1. BaZrO3 (space group I4/mcm): r2SCAN static relative permittivity 52.0 [observed: BaZrO3 (cubic perovskite, Pm-3m): static permittivity = 43]
2. AlCaGaTe$_4$ (space group Ama2): r2SCAN (remark: doubtful) static relative permittivity 14.2
3. CdMgS$_3$Zn (space group R3m), +2% strain applied along the [11-20] axis: r2SCAN static relative permittivity 8.2
4. GaKSe$_2$ (space group C2/c), (001) plane strained biaxially by +1.6%: r2SCAN static relative permittivity 8.1
5. BiK$_2$S$_3$SeY (space group Pm), in the YTl$_2$BiSeS$_3$ lattice: r2SCAN static relative permittivity 23.1
6. AlAsPSc (space group Cm): PBEsol static relative permittivity 12.9
7. BaCdF$_6$Sr (space group Imm2): r2SCAN static relative permittivity 8.7
8. CsZnInBr5Cl (space group P1): PBEsol static relative permittivity 8.0
9. Na8Se3S (space group Pm-3m): PBEsol static relative permittivity 7.1
10. AlBaGa$_3$O$_8$Sr (space group P3): r2SCAN static relative permittivity 22.0
11. BeCdSe2 (space group P-4m2), on the lattice of BeZnSe2: r2SCAN+D4 static relative permittivity 8.5
12. Ag$_3$F$_7$Ti (space group Cm): r2SCAN static relative permittivity 13.3